Calculations on a surface Co atom (bonded to 9 Co, and to Si and Cl of the adsorbate; 0.1 Å above the adsorbate-free surface's top heavy atom) beside reacted SiHCl3 (split into Cl2Si (on Co), H (on Co) and Cl (on Co)) on clean Co(0001) (adsorbed at an areal density of 1.19/nm²) with RPBE ΔSCF on r2SCAN+rVV10 geometries (remark: its lab check passed, but had no case like this; its calibration, in a metal, may not carry over; other products may be lower; about the mean of a spin-split line) yield a Co 2p3/2 core-level binding energy (CLBE, Fermi-level reference, aligned to one measured peak) of 778.13 eV.